Ga2AlAsTe3 (Cm) by r2SCAN+rVV10 and r2SCAN -> mean electronic permittivity 9.80
Sn2GeSi (I-42d) by r²SCAN -> mean electronic permittivity 17.81
tetragonal perovskite SrTaO2N by r²SCAN -> mean electronic permittivity 7.28
2H-SrNiO3 by r2SCAN+U and r2SCAN -> mean electronic permittivity 5.62
chalcopyrite CdGeP2 (I-42d) by r²SCAN -> mean electronic permittivity 10.84 [measured: electronic permittivity 9.85 (chalcopyrite)]
AgGaO2 (R3m) by r²SCAN -> mean electronic permittivity 5.58
N2H9InP2O8 (Fdd2) by r²SCAN -> mean electronic permittivity 2.64
Cu2SiTe3 (Cc) by r2SCAN+rVV10 and r2SCAN -> mean electronic permittivity 14.43
Ag4TiS4 (I-42m) by r²SCAN -> mean electronic permittivity 7.08
WO3 (Pnma) by r²SCAN -> mean electronic permittivity 7.94 [measured: WO3 (P21/c): electronic permittivity 5 (300 K)]
Sb2Te2Se (R3m) by r2SCAN+rVV10 and r2SCAN -> mean electronic permittivity 32.56
BeCdSn2As4 (I-42m) by r2SCAN+rVV10 and r2SCAN -> mean electronic permittivity 13.70
Sc3VO7 (C2221) by r²SCAN -> mean electronic permittivity 5.80
beta-InSe by r²SCAN -> mean electronic permittivity 7.10, mean static permittivity 9.5, mean polar phonon 26 meV, mean phonon 16 meV [measured: electronic permittivity 6.7 (β, in the basal plane, 298 K, Lorentz oscillator reflectance fit); InSe (phase not stated): static permittivity 10.6]
La3AgSnSe7 (P63) by r²SCAN -> mean electronic permittivity 8.10, mean static permittivity 16.7, mean polar phonon 22 meV, mean phonon 15 meV
tetragonal SrHfO3 (I4/mcm) by r²SCAN -> mean electronic permittivity 4.08
Hf7TiO16 (P1) by r²SCAN -> mean electronic permittivity 4.90, mean static permittivity 25.0, mean polar phonon 74 meV, mean phonon 46 meV
delafossite CuScO2 (R-3m) by r²SCAN -> mean electronic permittivity 5.50, mean static permittivity 11.9, mean polar phonon 69 meV, mean phonon 43 meV
Na2ZnP2O7 (P42/mnm) by r²SCAN -> mean electronic permittivity 2.40
Ga2Se5 (C2/m) by r2SCAN+rVV10 and r2SCAN -> mean electronic permittivity 8.96
MgHgSe2 (P3m1) by r2SCAN+rVV10 and r2SCAN -> mean electronic permittivity 6.97
GeTe (Pnma) by r2SCAN+rVV10 and r2SCAN -> mean electronic permittivity 17.84 [measured: GeTe (R3m): electronic permittivity 37 (crystalline, degenerate p-type)]
PrCd3P3 (P63/mmc) by r²SCAN -> mean electronic permittivity 12.06
TmAgS2 (I41md) by r²SCAN -> mean electronic permittivity 6.85